Calculated properties

We ran DFT-PBE on AsHf₄Mn (No. 124) and found that its lattice parameter along the a axis is 6.373 angstrom and its unit-cell edge length c is 5.713 angstrom.
When AuBiCuSn (No. 10) (+1.6% uniaxial strain along [010]) is calculated with DFT-PBE (remark: doubtful), the mean ε_trans is -0.597 %.
We ran PBE+D3 on ordered CdSe₀.₅Te₀.₅ (No. 156) (+1.5% biaxial strain in the (0001) plane) (remark: without LO-TO splitting) and found that its highest Γ-point phonon frequency is 172 cm^-1.
We ran DFT-PBE on Zr4AlN3 (P63/mmc) (remark: without LO-TO splitting) and found that its highest Γ-point phonon frequency is 517 cm^-1.
We ran rigid-ion Morse (force field) on BaCaO₆Ti₂ (No. 225) (-0.75% biaxial strain in the (111) plane) and found that its ΔE vs. the undeformed cell is 1.651 meV/atom and its mean in-plane stress σ_∥ (positive = tensile) is -2.940 GPa.
When F₇K₂V (No. 59) is calculated with PBE+U, the lattice parameter along the a axis is 5.728 angstrom, the b is 5.770 angstrom and the unit-cell edge length c is 9.975 angstrom.
When AsP (No. 160) is calculated with DFT-PBEsol (remark: doubtful: it relaxed to a cell whose proportions differ from the given one's by over 8%), the ΔH_f is 0.03 eV per atom.
When cubic perovskite O₃SnSr (at 5 GPa) is calculated with RPBE (remark: without LO-TO splitting), the highest Γ-point phonon frequency is 680 cm^-1.
We ran DFT-PBE on Ba₂O₆TiZr (No. 99) (+2% biaxial strain in the (001) plane, other dimensions held) (remark: doubtful) and found that its hole effective mass m_h* harmonically averaged over directions is 1.257 m_0.
We ran PET-OMAD-S (machine-learned potential) on ordered Hf₀.₂₅Zr₀.₇₅Si (No. 59) and found that its atomic volume is 17.5 Å^3/atom.
When AlAsGa₃P₃ (No. 160) (+3% biaxial strain in the (0001) plane) is calculated with DFT-PBEsol, the lattice parameter along the a axis is 4.004 angstrom, the unit-cell edge length c is 37.60 angstrom, the ρ is 3.855 g/cm^3, the mean nearest-neighbor separation is 2.381 angstrom, the shortest As–neighbor distance in the first coordination shell is 2.452 angstrom and the maximum first-shell As–neighbour separation r_max is 2.454 angstrom.
When Ge₂O₈TiZr (No. 3) is calculated with rigid-ion Morse (force field), the atomic volume is 11.5 Å^3/atom.
We ran PBE+D3 on ordered In₀.₅Ga₀.₅S (No. 187) and found that its ΔH_f is -0.67 eV per atom.
We ran DFT-r2SCAN on ZrTiO4 (P21/m) (remark: doubtful: the cell's symmetry or starting geometry may have kept it from a lower structure) and found that its shortest Ti–neighbor distance in the first coordination shell is 1.749 angstrom and its maximum first-shell Ti–neighbour separation r_max is 2.043 angstrom.
When Mg4Cl5F3 (P-43m) is calculated with DFT (LDA) (remark: doubtful: it includes the strain energy of another functional's geometry), the ΔH_f is -2.37 eV per atom.
When GeSi2N4 (Pm) (-0.75% biaxial strain in the (010) plane) is calculated with GFN1-xTB (tight binding), the hole effective mass m_h* harmonically averaged over directions is 1.931 m_0, the ΔE vs. the undeformed cell is 1.512 meV/atom and the mean in-plane stress σ_∥ (positive = tensile) is -2.756 GPa.
We ran DFT-PBE on PbRuSe₄ (No. 65) and found that its atomic volume is 27.0 Å^3/atom.
We ran DFT-PBEsol on PbFCl-type BaBrF and found that its electron effective mass m* is 0.51 m_0.
When Br₂Cr (No. 136) (at 3 GPa) is calculated with DFT-PBE, the mean density of states in a window of roughly ±0.2 eV centred on E_F is 0.317 states/eV per atom, the spin polarisation near the Fermi level is 100 % and the highest spin moment of any atom is 3.765 μB.
We ran WC on Br₂PPb₂Rb (No. 187) (remark: doubtful: the gap is so narrow that the bands may be inverted) and found that its electron effective mass m* is 0.16 m_0.
We ran PBE+D4 on zinc-blende MgSe (No. 216) and found that its atomic volume is 26.6 Å^3/atom.
When SrPbNb2O6 (I-42m) is calculated with DFT-r2SCAN, the atomic volume is 13.2 Å^3/atom.
We ran DFT (LDA) on L12 CuPt₃ (No. 221) (+2.4% shear strain between [110] and [001]) (remark: doubtful) and found that its average Fermi velocity is 4.155 10⁵ m/s and its tangential stress is 2.966 GPa.
We ran DFT-PBE on CN₃Nb₃Ta (No. 160) and found that its mean density of states in a window of roughly ±0.2 eV centred on E_F is 0.420 states/eV per atom.